Computed values

* HfO$_2$ (polar orthorhombic Pca2₁) doped with Gd on 6.25% of the cation sublattice and charge-balanced by vacancies on 1.56% of O sites, (111) film, 0% biaxial strain, Hf$_{30}$Gd$_2$O$_{63}$ SQS cell, homogeneous polarization switching with polar and spacer layers interchanged: HSE06 on r2SCAN+rVV10 geometries (remark: 4f levels left out) theoretical energy band gap (at the transition state) 5.33 eV
* amorphous TiSi2O6, one CO molecule, at one cell's bottleneck, in a ring of 3 Ti, 4 Si and 7 O atoms, centred 1.93 Å from the nearest atom of the undisturbed glass, closest contact C to O 2.40 Å, at the transition state: r2SCAN+rVV10 (remark: a learned potential made the glass) molecular Bader charge -0.02 e, separation of the bonded atoms in the molecule 1.138 angstrom, largest shift in position of a host atom 0.47 angstrom, glass strain energy 0.43 eV
* reaction Ir(cyclo[CCH2CH2CHCHCH2CH2CH])(EtCp)* → Ir(EtCp)* + cyclo[CCH2CH2CHCHCH2CH2CH]* on Si-terminated IrSi(011) (axes b < a < c): rev-vdW-DF2 (remark: this method missed its lab check; the barrier may be far too high, as the path may not begin at the reactant's lowest pose) forward barrier E$_a$,fwd, referenced to the adsorbed reactant 1.40 eV
* a-In–Ga–Zn–O with cation ratio In:Ga:Zn = 3:1:2, O atom (bonded to 3 In and 1 Ga; 3.24 Å from the defect) at interstitial H (charge +1; as a hydroxyl; nearest metals Ga at 2.3 Å, In at 2.7 Å, In at 2.7 Å, In at 2.9 Å and In at 2.9 Å): LAK on r2SCAN geometries (remark: such values missed their lab check; a learned potential made the glass; includes a lasting rearrangement of the glass) ¹⁷O C_Q 2.42 MHz
* single W impurity atom in a borosilicate glass of composition four B to 15 Si, charge state +1, averaged over the lowest-energy site in each cell: r²SCAN (remark: the glass is a bond-switching model) Q$_B$(W) 1.52 e, net spin magnetization 1 μ_B
* amorphous In-Ga oxide (In:Ga = 2:1), O atom (bonded to 2 In and 1 Ga; to 3 In and 1 Ga without the defect; 3.93 Å from the defect) at an O vacancy holding one H (charge -1; as H on metal; the missing O was bonded to 2 In and 2 Ga; nearest metals In at 1.9 Å, Ga at 1.9 Å, Ga at 2.1 Å, In at 2.6 Å and Ga at 3.5 Å): HSE06 on r2SCAN geometries (remark: such values missed their lab check; a learned potential made the glass; metals trap two of the electrons, and in HSE06 such forms are almost never as stable as charge +1) ¹⁷O C_Q 3.21 MHz
* amorphous Al$_2$O$_3$ with 7.2 F atoms/nm², C atom (bonded to O and 2 C; one of 2 alike) of intact adsorbed hexafluoroacetylacetone (enol), 0.90 nm⁻² coverage: r2SCAN on r2SCAN+rVV10 geometries (remark: one small patch, and a learned potential made the glass; the surface is metastable, as it has a lower form) atoms-in-molecules (AIM) charge on C in the ground state 0.77 e, spread of the C 1s initial-state shifts across like atoms (highest minus lowest) 0.21 eV
* amorphous Si$_3$N$_4$ (NH$_2$: 4.3 nm⁻², NH: 4.3 nm⁻²), C atom (in a molecule with no bond to the surface; bonded to 3 F and C; one of 2 alike) of intact adsorbed hexafluoroacetylacetone (enol), 0.86 nm⁻² coverage: PBEsol ΔSCF on r2SCAN+rVV10 geometries (remark: not checked against measurements; one small patch, and a learned potential made the glass; the surface is metastable, as it has a lower form; at best metastable, as a reacted form is lower; less sure, as electrons probably drifted into a level that the hole pulls down) ΔBE(C 1s) relative to the C bonded to 3 F and C in gaseous hfacH, average of 2 such atoms -2.09 eV
* Sb on Si's site with added H near the interface of nitrided SiO2 on the polar faces of 4H-SiC, 3.1 Å into the 4H-SiC from interface 1, the Si face, (0001), of 4H-SiC against nitrided SiO2: HSE06 (remark: one site in one model; its depth differs with its charge; this method missed its lab check) isotropic C$\bar{1}$3 hyperfine coupling of the atom with the most spin at charge state +1 87.6 MHz
* thermal ALD of Rh on Rh(211) from Rh(CH2CHCHCH2)Cp, then O3, then H2, doses: 10 Pa for 2 s then 100 Pa for 10 s then 100 Pa for 10 s, with 5 s purges: a mean-field microkinetic model on optB88-vdW//rev-vdW-DF2 (worse than guessing on published processes) (remark: this model missed its lab check; every site acts as a step edge in the model; the precursor already loosens a ligand as it lands; the model has no sink for the precursor's carbon, so any that stays limits growth; saturation is unsure, as dense layers rebuild the surface; self-limited growth) net GPC (Rh, 200 °C) 0.74 atoms/nm², net GPC (Rh, 300 °C) 3.0 atoms/nm², net GPC (Rh, 400 °C) 2.5 atoms/nm²
* wz-AlN:Zn,Zr with 8.33% Zn and 8.33% Zr as percentages of all cation sites, (0001) layer under equibiaxial strain of 0%, one Al$_{40}$Zn$_4$Zr$_4$N$_{48}$ special quasi-random cell, domain-wall-free polarity inversion through the h-BN-like layered structure: r²SCAN (remark: the same calculation in r2SCAN+rVV10 missed its lab check; real films switch at far lower fields) intrinsic coercive field from the maximum slope of the switching path, forward 30.9 MV/cm, intrinsic coercive field from the maximum slope of the switching path, backward 31.0 MV/cm
* monolayer of MoS2, then modified (S replaced by 2 O: 2.9 per nm²), recoil ejection of SO2 from the surface, kick along the outward normal to the group SO2 as a whole with ligands that it shared with its neighbours, which has 1 S-O and 1 O-Mo bonds to the surface and whose S lies 0.87 Å below the highest atom, 1.40 nm² cell at 0 K, one trajectory after a recoil of 2.577 eV: r2SCAN molecular dynamics (remark: may be off, as the trajectory didn't conserve energy well) SO$_2$ restoring force (t = 20.04 fs) 1.87 eV/Å, SO$_2$ restoring force (t = 44.04 fs) 1.44 eV/Å, SO$_2$ restoring force (t = 80.04 fs) 1.08 eV/Å, SO$_2$ restoring force (t = 266.04 fs) -0.47 eV/Å, SO$_2$ restoring force (t = 401.03 fs) -0.58 eV/Å, SO$_2$ restoring force (t = 452.03 fs) -0.04 eV/Å
* CuI (space group F-43m), in shear on (111) along [-1-12], other stresses relaxed: r²SCAN interatomic distance of the most elongated Cu-I neighbor pair at 17.5% applied shear strain 2.641 angstrom, interatomic distance of the most elongated Cu-I neighbor pair at 21% applied shear strain 2.663 angstrom, interatomic distance of the most elongated Cu-I neighbor pair at 24.5% applied shear strain 2.694 angstrom, interatomic distance of the most elongated Cu-I neighbor pair at 28% applied shear strain 2.747 angstrom, interatomic distance of the most elongated Cu-I neighbor pair at 29.8% applied shear strain 2.788 angstrom, interatomic distance of the most elongated Cu-I neighbor pair at 31.5% applied shear strain 2.853 angstrom
* RuH$_2$(PF$_3$)$_3$ adsorbed on the Al/Ru-terminated RuAl(110) surface: r2SCAN+rVV10//rev-vdW-DF2 (remark: the same calculation in rev-vdW-DF2 missed its lab check; some starts fell apart, so it may be short-lived; the slab's lower magnetic state isn't used) formation energy referenced to solid Ru and gas-phase HF, PH$_3$ and H$_2$ -9.47 eV
* Cl_O in amorphous Ga-Zn oxide (Ga:Zn = 2:1), averaged over sites: HSE06 + transition-state theory with r2SCAN prefactors (remark: a learned potential made the glass; not checked against measurements; a lower hop is often missed; one hop doesn't show how mobile it is) log₁₀ of the minimum-barrier Cl site-to-site hop rate (per s), charge +1, at 100 °C -10.2, log₁₀ of the minimum-barrier Cl site-to-site hop rate (per s), charge +1, at 250 °C -3.5, log₁₀ of the minimum-barrier Cl site-to-site hop rate (per s), charge +1, at 400 °C 0.2
* OsAl (space group Pm-3m), free-standing 0.59 nm diameter [100] nanowire, 6 atoms per repeat, as Al3Os3: PBEsol on rescaled r2SCAN geometries (remark: its moments gain little, and may vanish with more k-points) largest local magnetic moment on any atom 0.49 μ_B, minimum atomic magnetic moment m$_{min}$ (negative when opposite to the largest moment) 0.00 μ_B, signed sum of atomic magnetic moments in the 6-atom cell 1.01 μ_B
* bare Ru(0001), C atom (bonded to H, 2 C and Ru; one of 5 alike) of intact adsorbed Ru(EtCp)2, coverage 0.99 per nm²: r2SCAN ΔSCF on r2SCAN+rVV10 geometries (remark: not checked against measurements; at best metastable, as a reacted form is lower; the hole is probably overscreened in this small cell; a charge-transfer final state, so the main line may lie higher) core-level C 1s binding-energy shift (relative to C bonded to H, 2 C and Ru in gaseous Ru(EtCp)2, a mean over 5 such atoms, after adding the adsorbate-free surface's work function) 0.52 eV, final-state (screening) part of the C 1s shift (relative to C bonded to H, 2 C and Ru in gaseous Ru(EtCp)2, a mean over 5 such atoms, after adding the adsorbate-free surface's work function) -1.58 eV
* Te-site-doped CdTe (F-43m) with 9.0×10²⁰ Cl atoms per cm³ (6.25% of that sublattice), neutral dopants in a periodic supercell, lattice constants fixed at the undoped r2SCAN+rVV10 values, without SOC: r²SCAN (remark: not checked against measurements; the sampled k-points may miss some valleys) Fermi level position above the CBM (pristine host, same electron density, compensating jellium) 1.143 eV
* α-quartz GeO2 (space group P3121), Pt on Ge's site: HSE06 (remark: not converged with the cell's size; spin-orbit coupling matters here, and is left out; less sure for a partly filled d or f shell; a charge may not be stable; the carriers may be the host's own; the host's gap may be too narrow) (4+/3+) thermodynamic transition level above the valence band edge 0.15 eV, (4+/3+) thermodynamic transition level below the conduction band edge 5.43 eV
* C (carbon) (space group Fd$\bar{3}$m), Si on a lattice site complexed with S on a lattice site (Si$_{C}$–S$_{C}$), charge -1, spin 1/2, about Cs symmetry, nucleus: C with 4 C at 1.53 to 1.55 Å, 2.36 Å from the atom with the most spin, mean of 2 alike: PBEsol on HSE06 geometries A$_{iso}$(¹³C) 24.2 MHz, dipolar ¹³C hyperfine coupling constant T (A∥ = a$_{iso}$ + 2T) 0.92 MHz, net unpaired spin inside the atomic Voronoi polyhedron 0.017 electrons
* H-terminated Si(001)-(2×1) under −3.0% biaxial strain, neutral Ga atom on Si's site, lateral cell size 2.22 nm²: HSE06-D3(BJ)//r2SCAN+rVV10 (remark: r2SCAN+rVV10 missed its lab check; its electronic state is in doubt) sixth-layer segregation energy relative to the ninth layer, negative if favourable 0.01 eV, segregation energy from the ninth atomic layer to the top atomic layer, with that site's H gone to the gas as ½ H2 (negative if favourable) -0.31 eV
* AbA/BcB/AbA/BaB/AbA-stacked 5-layer WS$_2$, stacking order: bottom → top, anions: uppercase: rev-vdW-DF2 (remark: not checked against measurements; this method probably binds layers somewhat too strongly) interlayer binding energy per interface 22.71 meV/Å^2
* 2H-aluminium nitride, Y substitutional on Al complexed with a Be substitutional on Al (Y$_{Al}$–Be$_{Al}$), charge 0, spin 1/2, about C1 symmetry, nucleus: Al with 4 N at 1.88 to 1.90 Å, 4.37 Å from the atom with the most spin: PBEsol on HSE06 geometries (remark: the isotropic part lacks core polarization) isotropic component of the aluminum-27 hyperfine interaction 13.9 MHz, axial part b of the aluminum-27 hyperfine interaction (A∥ = A$_{iso}$ + 2b) 4.45 MHz
* gaseous Cr(C6H5Cl)(CO)3 (C6H5Cl has SMILES Clc1ccccc1), from the crystal with space group P212121, Z = 4 per primitive cell: rev-vdW-DF2 molecular dipole moment 5.39 D, average length of the Cr–C bonds 2.084 angstrom
* amorphous Ga-Zn-O with Ga:Zn = 5:1, O atom (bonded to 3 Ga; 2.60 Å from the defect) (the higher in shift of 2 such) at an O vacancy with one H 2.4 Å away (charge -1; as H on metal; the missing O was bonded to 2 Ga and 1 Zn; the metals nearest to the vacant site are Ga at 1.5 Å, Zn at 1.7 Å, Ga at 2.1 Å, Ga at 2.6 Å and Ga at 2.9 Å): r²SCAN (remark: not checked against measurements; a learned potential made the glass; metals trap two of the electrons; without the cell's charged background, about 0.2 eV higher per unit of positive charge; with the core hole its sign may differ) O 1s BE shift (initial state only) vs. mean O BE of the defect-free film 0.18 eV, initial-state chemical shift of the O 1s XPS binding energy from the same atom's defect-free value -0.02 eV
* Mn diffusion along the Σ3(112)[1$\bar{1}$0] symmetric tilt GB in bcc Mo: PBEsol (remark: the same calculation in r2SCAN missed its lab check) activation energy for migration of the Mn–vacancy pair on Mo sites along [1$\bar{1}$0] 1.18 eV, activation energy for migration of the Mn–vacancy pair on Mo sites along [11$\bar{1}$] 1.29 eV, migration activation energy E$_m$ of interstitial(cy) Mn parallel to [1$\bar{1}$0] 1.04 eV, migration activation energy E$_m$ of interstitial(cy) Mn parallel to [11$\bar{1}$] 1.26 eV
* otherwise clean GaAs(001) c(4×4)α, reaction Cl* + H* → HCl(g) (recombinative desorption) at the two atoms of one dimer (Ga-Cl and As-H), at the center dimer of a dimer block, 1.28 nm² supercell: r2SCAN+rVV10 (remark: this method missed its lab check on barriers) activation energy 1.08 eV, energy barrier of the reverse surface reaction, from adsorbed products 0.26 eV, overall energy barrier including desorption (largest rise from any state to a later one) 1.12 eV
* short-circuited Cr(001)/PbZr$_{0.5}$Ti$_{0.5}$O$_3$(001)/Cr(001) capacitor with a tetragonal P4mm film, 16 cation planes thick, ending in (Zr,Ti)O2 below and PbO above, ordered alloy, bcc Cr strained to fit the film, abrupt single-domain model, polarized away from the top interface: PBEsol on r2SCAN+rVV10 geometries (remark: the same calculation in HSE06 missed its lab check; sensitive to spin; carriers spilled into the film in r2SCAN+rVV10, so barriers and fields reflect a pinned band edge, not the interface; electrons in the film probably pin an interface's barrier) electron injection barrier at the electrode from which the polarization points away 0.17 eV, φ$_{Bn}$ at the interface where P points from the film into the electrode -0.10 eV, hole Schottky barrier height with polarization pointing away from the interface 2.23 eV, hole Schottky barrier height with polarization pointing toward the interface 2.50 eV
* hexagonal lanthanum(III) oxide (space group P$\bar{3}$m1), Sn substitutional on La (Sn$_{La}$), charge 0, spin 1/2, about C3v symmetry, nucleus: La with 7 O at 2.35 to 2.78 Å, 6.43 Å from the atom with the most spin: HSE06 (remark: this charge is never the stable one) net unpaired spin inside the atomic Voronoi polyhedron 0.001 electrons
* AlCl2I adsorbed on Al-terminated Ni2Al3(10-11): rev-vdW-DF2 nearest-neighbor distance from adsorbate Al to surface Al 2.52 angstrom, shortest Cl–Al bond length between adsorbate and surface 2.38 angstrom, shortest I–Al bond length between adsorbate and surface 2.78 angstrom, longest Al-Cl bond length in the adsorbate 2.35 angstrom, Al–I bond length in the adsorbate 2.74 angstrom
* α-cristobalite SiO$_2$(101) surface with 4.9 single silanol groups per nm², band of the Si-O stretch of OH bonded to Si (the lower in wavenumber of 2 such; 2 modes per cell) at the reacting site after the step O-Ru(C5H5)(CO)2* + H2O → O-Ru(OH)(CO)2* + CpH (earlier: RuCpEt(CO)2 binds at O-H and loses Et as C2H6), A$_{cell}$ = 1.6 nm²: rev-vdW-DF2 (remark: such values missed their lab check in r2SCAN+rVV10; the product may have lower forms) mean harmonic wavenumber weighted by IR intensity 894 1/cm
* H⁺ release from aqueous [Hg(C$_2$H$_3$O$_2$)(H$_2$O)$_3$]⁺ to form dissolved [Hg(C$_2$H$_3$O$_2$)(OH)(H$_2$O)$_2$], ligand, in any protonation state: acetate: ωB97M-V/SMD//B3LYP-D4 with 12 explicit outer waters (remark: this method missed its lab check; the method's mean absolute error on like measurements is 1.6 log units; a structure keeps a stray imaginary mode) pKa (25 °C) 3.4, standard reaction Gibbs energy at 25 °C 19.6 kJ mol⁻¹